## MnZnCl2 (space group C2/m, no. 12), lattice parameters set to MnHgCl2 values
r2SCAN results
frequency of the highest optical mode at Γ in the computed cell: 261.0 1/cm
highest spin moment of any atom: 4.554 Bohr magnetons